{"compound": "CsK4Cl5", "space_group": "Immm", "method": "r²SCAN", "lowest optical phonon at the zone centre (negative if imaginary) [cm⁻¹]": 37.31, "mean electronic relative permittivity": 2.269, "long-wavelength refractive index (mean over directions)": 1.506}
{"compound": "WTiSi3C5", "space_group": "P3m1", "system": "uniaxial [11-20] strain of -2.4%", "method": "GGA-PBEsol", "lowest optical phonon at the zone centre (negative if imaginary) [cm⁻¹]": 66.56}